DFT results

* Sr2MnPt3As4 (P-4m2): r2SCAN plasma frequency 3.49 eV, rms Fermi velocity 5.73 ×10⁵ m/s, resistivity times mean free path 25.7 ×10⁻¹⁶ Ω m², lowest plasma frequency 2.06 eV, highest plasma frequency 4.02 eV, resistivity times mean free path along best axis 19.8 ×10⁻¹⁶ Ω m²
* C1 Ge2 La2 Sc2 (I4/mmm, No. 139): r2SCAN plasma frequency 1.20 eV, rms Fermi velocity 4.10 ×10⁵ m/s, resistivity times mean free path 150 ×10⁻¹⁶ Ω m², lowest plasma frequency 1.10 eV, highest plasma frequency 1.25 eV, resistivity times mean free path along best axis 143 ×10⁻¹⁶ Ω m²
* SrCu3S3 (R-3): r2SCAN plasma frequency 2.25 eV, rms Fermi velocity 2.48 ×10⁵ m/s, resistivity times mean free path 26.1 ×10⁻¹⁶ Ω m², lowest plasma frequency 1.21 eV, highest plasma frequency 2.62 eV, resistivity times mean free path along best axis 19.5 ×10⁻¹⁶ Ω m²
* Ir4 Pt1 Rh5 (P4/mmm, No. 123): r2SCAN plasma frequency 7.85 eV, rms Fermi velocity 5.50 ×10⁵ m/s, resistivity times mean free path 4.66 ×10⁻¹⁶ Ω m², lowest plasma frequency 6.53 eV, highest plasma frequency 8.44 eV, resistivity times mean free path along best axis 4.03 ×10⁻¹⁶ Ω m²
* Co1 Pd1 Ta1 (Cmcm, No. 63): r2SCAN plasma frequency 3.14 eV, rms Fermi velocity 3.37 ×10⁵ m/s, resistivity times mean free path 18.6 ×10⁻¹⁶ Ω m², lowest plasma frequency 2.64 eV, highest plasma frequency 3.44 eV, resistivity times mean free path along best axis 16.6 ×10⁻¹⁶ Ω m²
* La1 Rh1 Si1 (Pnma, No. 62): r2SCAN plasma frequency 1.45 eV, rms Fermi velocity 2.67 ×10⁵ m/s, resistivity times mean free path 67.1 ×10⁻¹⁶ Ω m², lowest plasma frequency 1.41 eV, highest plasma frequency 1.50 eV, resistivity times mean free path along best axis 61.7 ×10⁻¹⁶ Ω m²
* As4 Ca2 Mg1 Pd3 (P-4m2, No. 115): r2SCAN plasma frequency 3.25 eV, rms Fermi velocity 4.21 ×10⁵ m/s, resistivity times mean free path 21.9 ×10⁻¹⁶ Ω m², lowest plasma frequency 2.53 eV, highest plasma frequency 3.55 eV, resistivity times mean free path along best axis 18.7 ×10⁻¹⁶ Ω m²
* B1 Hf6 Si2 (P-62m, No. 189): r2SCAN plasma frequency 3.18 eV, rms Fermi velocity 4.04 ×10⁵ m/s, resistivity times mean free path 20.1 ×10⁻¹⁶ Ω m², lowest plasma frequency 2.12 eV, highest plasma frequency 4.63 eV, resistivity times mean free path along best axis 9.58 ×10⁻¹⁶ Ω m²
* Fe2 P2 Y1 (I4/mmm, No. 139): r2SCAN plasma frequency 3.17 eV, rms Fermi velocity 3.90 ×10⁵ m/s, resistivity times mean free path 19.9 ×10⁻¹⁶ Ω m², lowest plasma frequency 2.73 eV, highest plasma frequency 3.37 eV, resistivity times mean free path along best axis 17.3 ×10⁻¹⁶ Ω m²
* Ba1 Ge2 Ni2 (Cmcm, No. 63): r2SCAN plasma frequency 2.95 eV, rms Fermi velocity 4.81 ×10⁵ m/s, resistivity times mean free path 28.4 ×10⁻¹⁶ Ω m², lowest plasma frequency 2.65 eV, highest plasma frequency 3.26 eV, resistivity times mean free path along best axis 27.2 ×10⁻¹⁶ Ω m²
* Pd2PtZn3 (P4/mmm): r2SCAN plasma frequency 7.31 eV, rms Fermi velocity 12.4 ×10⁵ m/s, resistivity times mean free path 11.6 ×10⁻¹⁶ Ω m², lowest plasma frequency 6.53 eV, highest plasma frequency 8.66 eV, resistivity times mean free path along best axis 8.48 ×10⁻¹⁶ Ω m²
* B1 La1 Ni2 Pt1 (Imma, No. 74): r2SCAN plasma frequency 2.05 eV, rms Fermi velocity 2.22 ×10⁵ m/s, resistivity times mean free path 30.5 ×10⁻¹⁶ Ω m², lowest plasma frequency 1.86 eV, highest plasma frequency 2.30 eV, resistivity times mean free path along best axis 26.2 ×10⁻¹⁶ Ω m²
* Ba1 Fe2 P2 (I4/mmm, No. 139): r2SCAN plasma frequency 1.31 eV, rms Fermi velocity 3.19 ×10⁵ m/s, resistivity times mean free path 97.0 ×10⁻¹⁶ Ω m², lowest plasma frequency 1.31 eV, highest plasma frequency 1.31 eV, resistivity times mean free path along best axis 93.9 ×10⁻¹⁶ Ω m²
* Au4 Ba1 Ca2 (Immm, No. 71): r2SCAN plasma frequency 3.68 eV, rms Fermi velocity 6.05 ×10⁵ m/s, resistivity times mean free path 24.2 ×10⁻¹⁶ Ω m², lowest plasma frequency 3.20 eV, highest plasma frequency 4.00 eV, resistivity times mean free path along best axis 20.8 ×10⁻¹⁶ Ω m²
* Ca5Rh2Zn5 (C2/m): r2SCAN plasma frequency 3.61 eV, rms Fermi velocity 4.77 ×10⁵ m/s, resistivity times mean free path 19.8 ×10⁻¹⁶ Ω m², lowest plasma frequency 2.85 eV, highest plasma frequency 4.06 eV, resistivity times mean free path along best axis 15.5 ×10⁻¹⁶ Ω m²
* TiNb4Ir5 (P4/mmm): r2SCAN plasma frequency 6.28 eV, rms Fermi velocity 5.79 ×10⁵ m/s, resistivity times mean free path 7.87 ×10⁻¹⁶ Ω m², lowest plasma frequency 5.26 eV, highest plasma frequency 6.73 eV, resistivity times mean free path along best axis 6.86 ×10⁻¹⁶ Ω m²
* Sc4GeSiC2 (P-6m2): r2SCAN plasma frequency 4.92 eV, rms Fermi velocity 9.59 ×10⁵ m/s, resistivity times mean free path 19.8 ×10⁻¹⁶ Ω m², lowest plasma frequency 0.91 eV, highest plasma frequency 5.99 eV, resistivity times mean free path along best axis 13.4 ×10⁻¹⁶ Ω m²
* Ga1 Pt4 Y2 Zn3 (P-4m2, No. 115): r2SCAN plasma frequency 4.93 eV, rms Fermi velocity 6.07 ×10⁵ m/s, resistivity times mean free path 12.8 ×10⁻¹⁶ Ω m², lowest plasma frequency 4.48 eV, highest plasma frequency 5.13 eV, resistivity times mean free path along best axis 11.2 ×10⁻¹⁶ Ω m²
* Nb2 Ru5 V1 (Pbam, No. 55): r2SCAN plasma frequency 3.31 eV, rms Fermi velocity 4.10 ×10⁵ m/s, resistivity times mean free path 20.1 ×10⁻¹⁶ Ω m², lowest plasma frequency 2.75 eV, highest plasma frequency 3.69 eV, resistivity times mean free path along best axis 16.6 ×10⁻¹⁶ Ω m²
* Cu1 In1 Te3 Ti1 (Cmcm, No. 63): r²SCAN+rVV10 plasma frequency 1.25 eV, rms Fermi velocity 3.21 ×10⁵ m/s, resistivity times mean free path 111 ×10⁻¹⁶ Ω m², lowest plasma frequency 0.96 eV, highest plasma frequency 1.47 eV, resistivity times mean free path along best axis 85.2 ×10⁻¹⁶ Ω m²
* Nb1 Ta5 W6 (Immm, No. 71): r2SCAN plasma frequency 7.37 eV, rms Fermi velocity 6.62 ×10⁵ m/s, resistivity times mean free path 6.89 ×10⁻¹⁶ Ω m², lowest plasma frequency 7.07 eV, highest plasma frequency 7.89 eV, resistivity times mean free path along best axis 6.16 ×10⁻¹⁶ Ω m²
* Al1 La6 Te5 (C2/m, No. 12): r²SCAN+rVV10 plasma frequency 3.23 eV, rms Fermi velocity 5.23 ×10⁵ m/s, resistivity times mean free path 25.3 ×10⁻¹⁶ Ω m², lowest plasma frequency 3.15 eV, highest plasma frequency 3.32 eV, resistivity times mean free path along best axis 24.1 ×10⁻¹⁶ Ω m²
* Ge1 In3 Pd12 (P4/mmm, No. 123): r2SCAN plasma frequency 3.85 eV, rms Fermi velocity 3.60 ×10⁵ m/s, resistivity times mean free path 14.0 ×10⁻¹⁶ Ω m², lowest plasma frequency 3.44 eV, highest plasma frequency 4.05 eV, resistivity times mean free path along best axis 13.2 ×10⁻¹⁶ Ω m²
* Ba1 Ga4 Pt3 (P4/mmm, No. 123): r2SCAN plasma frequency 5.20 eV, rms Fermi velocity 6.85 ×10⁵ m/s, resistivity times mean free path 13.1 ×10⁻¹⁶ Ω m², lowest plasma frequency 3.45 eV, highest plasma frequency 5.88 eV, resistivity times mean free path along best axis 10.3 ×10⁻¹⁶ Ω m²